DFT results

We ran PET-OMat-S (machine-learned potential) on Al2Ru4NbTi (space group Pmm2) and found that its cell volume per atom is 15 Å³/atom.